| formula | case | theory | remark | result |
|---|---|---|---|---|
| a-GeSe | reaction Ge-Ge + NH3 → Ge-NH2 + H-Ge of one molecule with one Ge-Ge bond, chosen typical bond 2.6 Å, attacked Ge 3×Se + 1×Ge, leaving Ge 2×Se + 1×Ge at 94°, 103° to the bond | transition-state theory on r2SCAN+rVV10 | not checked against measurements; a learned potential made the glass; other bonds change too; the attacked bond doesn't fully break; no tunnelling or back reaction | log10(r/s⁻¹) for the per-bond rate r at 400 °C and an equilibrium gas pressure of 1 bar -11.5; log10(r/s⁻¹) for the per-bond rate r at 900 °C and an equilibrium gas pressure of 1 bar -4.3 |
| a-In2O3 | reaction In-O + NH3 → In-NH2 + H-O of one molecule with one In-O bond, one typical site with d(In–O) = 2.24 Å, CN(attacked In) = 6 O, CN(leaving O) = 4 In, ∠In–O–In = 99°, 100° and 103° to this bond | transition-state theory on r2SCAN+rVV10 | not checked against measurements; a learned potential made the glass; other bonds change too; may be several orders of magnitude too high; the search is unsure in glasses with a metal; rough, as the saddle's unstable mode wasn't resolved; the attacked bond doesn't fully break; includes a lasting rearrangement of the glass; no tunnelling or back reaction | log10(r/s⁻¹) for the per-bond rate r at 25 °C and an equilibrium gas pressure of 1 bar -44.1 |
| amorphous Hf2Si2O5N2 | reaction Si-O + NH3 → Si-NH2 + H-O of one molecule with one Si-O bond, at one 1.61 Å bond picked for a low transition state, with the attacked Si bonded to 3 O and 1 N, and the leaving O to 1 Si and 1 Hf at an angle of 166° to the bond | transition-state theory on r2SCAN+rVV10 | not checked against measurements; a learned potential made the glass; other bonds change too; may be several orders of magnitude too high; the search is unsure in glasses with a metal; the highest of 2 saddles; the attacked bond doesn't fully break; a higher saddle may lie on the way; no tunnelling or back reaction | log10(r/s⁻¹) for the per-bond rate r at 25 °C and an equilibrium gas pressure of 1 bar -6.8 |
| amorphous HfSiO4 | reaction Si-O + H2S → Si-SH + H-O of one molecule with one Si-O bond, at one 1.63 Å bond picked for a low transition state, with the attacked Si bonded to 4 O, and the leaving O to 1 Si and 1 Hf at an angle of 121° to the bond | transition-state theory on r2SCAN+rVV10 | not checked against measurements; a learned potential made the glass; other bonds change too; the search is unsure in glasses with a metal; the highest of 2 saddles; rough, as the saddle's unstable mode wasn't resolved; no tunnelling or back reaction | log10(r/s⁻¹) for the per-bond rate r at 400 °C and an equilibrium gas pressure of 1 bar -3.5; log10(r/s⁻¹) for the per-bond rate r at 900 °C and an equilibrium gas pressure of 1 bar 0.2 |
| hydrogenated amorphous silicon, with 10% H (modelled as H12Si108) | reaction Si-H + NH3 → Si-NH2 + H2 of one molecule with one Si-H bond, at one 1.5 Å bond picked for a low transition state, with the attacked Si bonded to H at 1.50, Si at 2.32, Si at 2.36 and Si at 2.37 Å, and the leaving H to 1 Si | transition-state theory on r2SCAN+rVV10 | not checked against measurements; a learned potential made the glass; some cells of the glass have a lower form; the highest of 2 saddles; no tunnelling or back reaction | log10(r/s⁻¹) for the per-bond rate r at 400 °C and an equilibrium gas pressure of 1 bar -0.2; log10(r/s⁻¹) for the per-bond rate r at 900 °C and an equilibrium gas pressure of 1 bar 2.3 |